First-principles data

Q: What does HLE17 give for Ru2RhCo4Ni (#123)?
A: The N(E) within ~0.2 eV of E_F is 0.898 states/eV per atom, the spin polarization near E_F is -65.13 % and the largest on-site spin moment is 1.866 μ_B.

Task: estimate the HSE06 result for In5PSb4 (#65).
Answer: N(E) within ~0.2 eV of E_F 0.379 states/eV per atom

Task: estimate the HSE06 result for V6CrFe (#65) (at 5 gigapascals).
Answer: N(E) within ~0.2 eV of E_F 0.736 states/eV per atom

Task: estimate the AM05 result for Sn3Ge (#122) (same cell size and shape as InSn3).
Answer: N(E) within ~0.2 eV of E_F 0.519 states/eV per atom

Task: estimate the HSE06 result for TiRh (#123) ((001) biaxial strain, ε = +2%).
Answer: N(E) within ~0.2 eV of E_F 0.777 states/eV per atom and average v_F 5.586 10⁵ m/s

Q: What does r2SCAN give for Ta7Ru (#139)?
A: The N(E) within ~0.2 eV of E_F is 0.823 states/eV per atom, the Hill-averaged shear modulus G_H is 68.90 GPa, the VRH Young's modulus is 186.9 GPa, the C11 is 302.9 GPa, the C12 is 177.7 GPa and the C13 is 170.3 GPa.

Task: estimate the rMS-RPBEl result for MgCd3Te4 (#221).
Answer: N(E) within ~0.2 eV of E_F 0.455 states/eV per atom

Task: estimate the PBEsol result for AgMn2SbTe4 (I-42m) (on the lattice of AgCu2SbTe4).
Answer: N(E) within ~0.2 eV of E_F 0.683 states/eV per atom, spin polarization near E_F -45.93 % and largest on-site spin moment 3.758 μ_B